gaseous SnCl3(OPh), name: trichloro(phenoxo)tin; G0W0@ωB97X-D3(BJ)//ωB97X-D3(BJ); binding energy of occupied level 1, counted from the highest, with levels of like energy grouped: 8.9 eV
gaseous ZrF2(NMe2)2, name: bis(dimethylamido)difluorozirconium; G0W0@ωB97X-D3(BJ)//ωB97X-D3(BJ) (remark: not checked against measurements); binding energy of occupied level 1, counted from the highest, with levels of like energy grouped: 8.7 eV; binding energy of occupied level 2, counted from the highest, with levels of like energy grouped: 9.0 eV; binding energy of occupied level 3, counted from the highest, with levels of like energy grouped: 11.4 eV; binding energy of occupied level 4, counted from the highest, with levels of like energy grouped: 11.6 eV; binding energy of occupied level 5, counted from the highest, with levels of like energy grouped: 13.3 eV; binding energy of occupied level 6, counted from the highest, with levels of like energy grouped: 13.4 eV